With HSE06, we obtain for the N–H complex (N_B–H_i) in h-BN (at the measured lattice, charge -2, spin 1/2, about C1 symmetry, nucleus: H with 1 N at 1.05 Å, part of the defect, 2.74 Å from the atom with the most spin) an isotropic ¹H hyperfine coupling a of -1.97 MHz, an axial ¹H hyperfine coupling b (A∥ = a + 2b) of 7.68 MHz, a net spin on the atom (in its Voronoi cell) of 0.019 electrons, a net s spin on the atom (in its PAW sphere) of -0.001 electrons and a net p spin on the atom (in its PAW sphere) of 0.001 electrons.